r²SCAN+rVV10 run on (100)-oriented KMoPO5Cl surface in P4/nmm, tetragonal, 6.4 Å film finished: net moment = 0.11 μB/atom
mBEEF run on Cs2LiAlCl6 in Fm-3m, cubic, substitutional Pb impurity at the Al site (Pb(Al)), 1 in 4 finished: net spin moment of the cell = 0.997 μB, largest spin moment on one atom = 0.255 μB
hybrid DFT (HSE06) run on (111)-oriented Ra2Sn surface in Fm-3m, cubic, 9.8 Å film finished: surface energy = 0.28 J/m2
mBEEF run on chalcopyrite CuGaS2, substitutional Sn impurity at the Ga site (Sn(Ga)), 1 in 8 (remark: doubtful: it includes the strain energy of another functional's geometry) finished: substitution energy = 2.07 eV
optPBE-vdW run on Sr2Au3Ag in Cm, monoclinic, neutral Ag vacancy (V(Ag)), 24-atom cell, from the pure elements (remark: doubtful: it includes the strain energy of another functional's geometry) finished: defect formation energy = 0.42 eV
DFT (LDA) run on ordered VW0.5Mo0.5Te4 in P3m1, trigonal, neutral Te vacancy (Vac(Te)) (site 7 of 8), 48-atom cell (remark: doubtful: the moment doesn't fit the electron count, so bands are partly filled on this k-mesh) finished: net spin moment of the cell = 3.018 μB, largest spin moment on one atom = 0.600 μB
DFT-PBEsol run on (001)-oriented Ag4SiO4 surface in P4_2/n, tetragonal, 9.3 Å film finished: surface energy = 0.66 J/m2
HSE12s run on (010)-oriented SrSiO3 surface in Pna2_1, orthorhombic, 11.3 Å film finished: calculated smallest direct gap = 5.552 eV
SG4 run on Zr3Ti2TaN6 in C2/m finished: density of states within about 0.4 eV of the Fermi level = 0.395 states/eV per atom
DD-RSH-CAM run on ScSCl in Pmmn finished: calculated widest gap near the Fermi level = 3.704 eV, calculated gap between filled and empty levels = 3.704 eV
SevenNet-l3i5 (machine-learned potential) run on NiPt7Cu in Imm2, orthorhombic finished: bulk modulus = 225 GPa
optB88-vdW run on laitakarite (Bi4Se3), substitutional Sc impurity at the Bi site (Sc(Bi)) (6-fold site), 1 in 16 (remark: doubtful: it includes the strain energy of another functional's geometry) finished: substitution energy = -2.92 eV
hybrid DFT (HSE06) run on (100)-oriented PoGa2Se4 surface in I4/m, tetragonal, 11.3 Å film finished: electron affinity = 4.40 eV
r²SCAN+D3(BJ) run on (10-11)-oriented Ti2N surface in P-31m, trigonal, 6.5 Å film finished: surface energy = 2.86 J/m2
r²SCAN+rVV10 run on Co2AgCu in R3m, rhombohedral finished: net moment = 0.92 μB/atom
rMS-RPBEl run on Mg2Rh2Al in P4/mbm, tetragonal (remark: doubtful: it includes the strain energy of another functional's geometry) finished: energy of formation = -0.59 eV/atom
SevenNet-0+D3(BJ) (machine-learned potential) run on Ba3SrN2FBr in Pm finished: transverse speed of sound in a polycrystal = 1.919 km/s, elastic Debye temperature = 218.9 K
PET-MAD-S 1.6 (machine-learned potential) run on MgHgZn4Te6 in Cm, monoclinic finished: shear modulus (Hill average) = 18.74 GPa, Young's modulus (Hill average) = 49.13 GPa, Poisson's ratio (Hill average) = 0.311
DFT-PBEsol run on MgZn5S5Se in P3m1, neutral S vacancy (site 3 of 5), 36-atom cell, from the pure elements finished: defect formation energy = 3.89 eV
vdW-DF2 run on RbC2N2I3 in Pmmn, orthorhombic, substitutional Se impurity at the I site (Se(I)) (1-fold site), 1 in 12 finished: calculated widest gap near the Fermi level = 2.372 eV, calculated gap between filled and empty levels = 0.333 eV
hybrid DFT (HSE06) run on Sr2RhCuO6, thin (100)-oriented layer, about 10 Å thick, with N for the outermost O (remark: doubtful) finished: electron affinity = 4.32 eV
DFT (r2SCAN) run on Hf3CuGa3 in C2/m, monoclinic, substitutional Zr impurity at the Hf site (Zr(Hf)) (9-fold site), 1 in 18 finished: substitution energy = -0.25 eV
r²SCAN+D3(BJ)-ATM run on KCd2F5 in Immm, (100) surface, 7.0 Å film finished: ionization energy = 7.42 eV
PET-OMAD-S (machine-learned potential) run on ordered Ta0.75Nb0.25S2 in Immm, orthorhombic (remark: doubtful: the cell and its end members may not have kept one structure) finished: energy of mixing from NbS2 and TaS2 in the P42/mnm structure = -3.057 meV/atom